Simulation summary

HSE06 gives YCuS2(100) [Pnma] (6.6 Å film) a calculated band gap of 3.12 eV. BEEF-vdW predicts that Ga4P2SbAs [Pm] has a longitudinal speed of sound in a polycrystal of 4.887 km/s, a transverse speed of sound in a polycrystal of 2.897 km/s and an elastic Debye temperature of 331.3 K. HSE06 predicts that ordered Sn0.5Ge0.25Si0.25 [Ama2] has a density of states within about 0.4 eV of the Fermi level of 0.061 states/eV per atom. r2SCAN gives the (010) surface of Ba2Au2Sn [Immm] (12.8 Å film) a surface energy of 0.46 J/m2. r2SCAN predicts that Ti5Ir6Zn [Immm] has a formation energy of -0.88 eV/atom. SOGGA gives NiAs-type SnCu [P6_3/mmc] a density of states within about 0.4 eV of the Fermi level of 0.319 states/eV per atom. PBEsol+DMFT predicts that IrCo4Pt [P-3m1] has a largest lasting moment of a d shell in the paramagnet of 1.001 μB, a largest instantaneous moment of a d shell of 1.690 μB and a mass enhancement of the quasiparticles of 2.248. HSE06+D3 predicts that a nanosheet of SnP2O6F2 [P-3] (1 layer) has an electron affinity of 3.11 eV. PBEsol gives Pb3TeO4I2(010) [Amm2] (5.7 Å film) an electron affinity of 4.37 eV. r2SCAN gives a Bi-for-Sn substitution in SnPtO4 [P2/m] (1 in 4) a substitution energy of 2.92 eV. PBEsol predicts that Hf3Ta2NbN6 [P3m1] has a density of states within about 0.4 eV of the Fermi level of 0.288 states/eV per atom. HSE06+SOC predicts that w-BN [P63mc] has a calculated widest gap near the Fermi level of 6.530 eV and a calculated gap between filled and empty levels of 6.530 eV. In experiments on BN (hexagonal, P63/mmc), the band gap is 6.4 eV (approximate).